Computed values

Mg4MnN4 (space group P-1) | r2SCAN | field gradient Vzz (Mn): -8.79 ×10²¹ V/m² | field gradient's asymmetry (Mn): 0.62 | quadrupole coupling size (Mn): 70.2 MHz | highest NQR line (Mn): 19.8 MHz
C2H12BI3N2 (space group P21/m) | r2SCAN+rVV10 | field gradient Vzz (B): -1.90 ×10²¹ V/m² | field gradient's asymmetry (B): 0.75 | quadrupole coupling size (B): 1.86 MHz | highest NQR line (B): 1.02 MHz
Rh5HfY2B2 (space group P4/mbm) | r2SCAN | field gradient Vzz (B): -0.27 ×10²¹ V/m² | field gradient's asymmetry (B): 0.25 | quadrupole coupling size (B): 0.266 MHz | highest NQR line (B): 0.135 MHz
NpPbK2Cl8 (space group P2/m) | r2SCAN+U | field gradient Vzz (K): 1.38 ×10²¹ V/m² | field gradient's asymmetry (K): 0.50 | quadrupole coupling size (K): 2.01 MHz | highest NQR line (K): 1.04 MHz | field gradient Vzz (Pb): -40.8 ×10²¹ V/m² | field gradient's asymmetry (Pb): 0.29
Sr2Mn3Bi2O2 (space group I4/mmm) | r2SCAN | field gradient Vzz (Sr): 1.93 ×10²¹ V/m² | field gradient's asymmetry (Sr): 0.15 | quadrupole coupling size (Sr): 14.2 MHz | highest NQR line (Sr): 2.37 MHz | field gradient Vzz (Bi): 6.24 ×10²¹ V/m² | field gradient's asymmetry (Bi): 0.22
Pu2LaTl3Se6 (space group C2/m) | r2SCAN+rVV10 | field gradient Vzz (La): 4.53 ×10²¹ V/m² | field gradient's asymmetry (La): 0.17 | quadrupole coupling size (La): 22.6 MHz | highest NQR line (La): 4.82 MHz
MnCaSrF6 (space group P312) | r2SCAN+U | field gradient Vzz (Sr): 7.53 ×10²¹ V/m² | field gradient's asymmetry (Sr): 0.00 | quadrupole coupling size (Sr): 55.6 MHz | highest NQR line (Sr): 9.26 MHz | field gradient Vzz (Ca): 0.99 ×10²¹ V/m² | field gradient's asymmetry (Ca): 0.00
Ca2InSn (space group P4/mmm) | r2SCAN | field gradient Vzz (Ca): 0.00 ×10²¹ V/m² | field gradient Vzz (In): 5.46 ×10²¹ V/m² | field gradient's asymmetry (In): 0.00 | quadrupole coupling size (In): 102 MHz | highest NQR line (In): 17.0 MHz | field gradient Vzz (Sn): -1.39 ×10²¹ V/m²